First-principles data

CaPtAl in P4/nmm, (100) surface, 8.4 Å film by MS0 -> density of states within about 0.2 eV of the Fermi level 0.443 states/eV per atom
BaSrPt(11-20) in P3m1, #156, slab thickness = 11.0 Å by HSE06 -> density of states within about 0.2 eV of the Fermi level 0.357 states/eV per atom
rhombohedral europium oxyfluoride by PBEsol -> density of states within about 0.2 eV of the Fermi level 1.570 states/eV per atom, spin polarisation near the Fermi level 100 %, largest spin moment on one atom 6.021 μB
PtPd3Au2 in P4/mmm, (110) surface, 11.9 Å film by r2SCAN -> density of states within about 0.2 eV of the Fermi level 1.160 states/eV per atom